Within r²SCAN+rVV10, Ca2BN [C2/m] is found to have a mean Bader charge (Ca) of 1.26 e, a mean Bader charge (B) of 0.04 e and a mean Bader charge (N) of -2.23 e.

Within r2SCAN, ZrFeAl [Imma] is found to have a mean Bader charge (Zr) of 1.19 e, a mean Bader charge (Fe) of -1.32 e and a mean Bader charge (Al) of 0.13 e.

Within r2SCAN, Y2Ce3LaN6 [C2/m] is found to have a mean Bader charge (La) of 1.69 e, a mean Bader charge (Ce) of 1.81 e, a mean Bader charge (Y) of 1.93 e and a mean Bader charge (N) of -1.83 e.

In4Co2Zr5 [Pbam] was studied in r2SCAN, where its mean Bader charge (Zr) equals 1.17 e, its mean Bader charge (Co) equals -1.36 e and its mean Bader charge (In) equals -0.79 e.

Pt3Sb2 [P-3m1] was studied in r2SCAN, where its mean Bader charge (Pt) equals -0.58 e and its mean Bader charge (Sb) equals 0.87 e.

WTa [Imma] was studied in r2SCAN, where its mean Bader charge (Ta) equals 0.61 e and its mean Bader charge (W) equals -0.61 e.

SnH2F2 [P21] was studied in r²SCAN+rVV10, where its mean Bader charge (Sn) equals 1.59 e, its mean Bader charge (H) equals -0.01 e and its mean Bader charge (F) equals -0.79 e.

Ag4ZrSc5 [P4/mmm] was studied in r2SCAN, where its mean Bader charge (Sc) equals 1.43 e, its mean Bader charge (Zr) equals -0.95 e and its mean Bader charge (Ag) equals -1.55 e.

Within r²SCAN+U, Rb2Cr2O9As2 [Pnma] is found to have a mean Bader charge (Rb) of 0.89 e, a mean Bader charge (Cr) of 1.91 e, a mean Bader charge (As) of 2.80 e and a mean Bader charge (O) of -1.24 e.

PuBi2AgO8 [C2/m] was studied in r2SCAN, where its mean Bader charge (Ag) equals 1.20 e, its mean Bader charge (Bi) equals 2.07 e, its mean Bader charge (Pu) equals 2.76 e and its mean Bader charge (O) equals -1.01 e.

Within r²SCAN+rVV10, HgAgSe [C2/m] is found to have a mean Bader charge (Ag) of 0.24 e, a mean Bader charge (Hg) of 0.26 e and a mean Bader charge (Se) of -0.50 e.

Within r2SCAN, Pt2Ni2V [C2/m] is found to have a mean Bader charge (V) of 1.33 e, a mean Bader charge (Ni) of 0.06 e and a mean Bader charge (Pt) of -0.72 e.

Within r2SCAN, TiCo6Ge6 [P6/mmm] is found to have a mean Bader charge (Ti) of 1.41 e, a mean Bader charge (Co) of -0.19 e and a mean Bader charge (Ge) of -0.05 e.

Within r2SCAN, Au5Ag [P-62m] is found to have a mean Bader charge (Ag) of 0.30 e and a mean Bader charge (Au) of -0.06 e.

AgPt3Sr2Sb4 [P-4m2] was studied in r2SCAN, where its mean Bader charge (Sr) equals 1.46 e, its mean Bader charge (Pt) equals -1.11 e, its mean Bader charge (Ag) equals -0.18 e and its mean Bader charge (Sb) equals 0.15 e.

Rh2NiTi2 [Cmc21] was studied in r2SCAN, where its mean Bader charge (Ti) equals 1.45 e, its mean Bader charge (Ni) equals -0.65 e and its mean Bader charge (Rh) equals -1.12 e.

Within r2SCAN, Au4Y3Ge2Si2 [Immm] is found to have a mean Bader charge (Y) of 1.73 e, a mean Bader charge (Au) of -0.91 e, a mean Bader charge (Ge) of -0.90 e and a mean Bader charge (Si) of 0.13 e.

Within r2SCAN, BiIn3Au4Ba2 [P-4m2] is found to have a mean Bader charge (Ba) of 1.35 e, a mean Bader charge (Au) of -0.97 e, a mean Bader charge (In) of 0.40 e and a mean Bader charge (Bi) of 0.00 e.

Within r2SCAN, ScMg2CBi [P4/mmm] is found to have a mean Bader charge (Sc) of 1.63 e, a mean Bader charge (Mg) of 1.62 e, a mean Bader charge (C) of -2.80 e and a mean Bader charge (Bi) of -2.07 e.

Within r²SCAN+rVV10, OsHo4Br4 [C2/c] is found to have a mean Bader charge (Ho) of 1.53 e, a mean Bader charge (Os) of -2.98 e and a mean Bader charge (Br) of -0.79 e.

Within r2SCAN, FeMnZr2 [P4/mmm] is found to have a mean Bader charge (Zr) of 1.08 e, a mean Bader charge (Mn) of -0.88 e and a mean Bader charge (Fe) of -1.28 e.

Within r2SCAN, GaAu3Ba2 [Pmm2] is found to have a mean Bader charge (Ba) of 1.32 e, a mean Bader charge (Au) of -0.87 e and a mean Bader charge (Ga) of -0.03 e.

Within r²SCAN+rVV10, BiAgCaSr [F-43m] is found to have a mean Bader charge (Sr) of 1.33 e, a mean Bader charge (Ca) of 1.37 e, a mean Bader charge (Ag) of -1.03 e and a mean Bader charge (Bi) of -1.66 e.

Within r²SCAN+rVV10, Tl3VS4 [I-43m] is found to have a mean Bader charge (Tl) of 0.62 e, a mean Bader charge (V) of 1.59 e and a mean Bader charge (S) of -0.86 e.